With DFT (r2SCAN), we obtain for the orthorhombic magnesium tin nitride(010) surface a surface energy σ of 1.8 J/m2. With DFT (r2SCAN), we obtain for the Mo3W2Nb4(01-12) surface (No. 164) a surface energy σ of 3.0 J/m2. Calculations on VMgCsF6 (No. 74) (temperature: 300) with Boltzmann equation in the hybrid HSE06 (remark: without scattering by spins) yield an average lattice thermal conductivity at 300 K from the Boltzmann transport equation (HSE06) of 1.61 W/(m·K), a HSE06-BTE phonon thermal conductivity at 300 K, minimised over all directions of 1.47 W/(m·K) and a HSE06 Boltzmann-transport lattice thermal conductivity anisotropy (highest/lowest direction) at 300 K of 1.21. With DFT (r2SCAN), we obtain for Sc5Si2Te2 (No. 64) an elastic shear modulus of 48 GPa and an elastic modulus (E) of 119 GPa.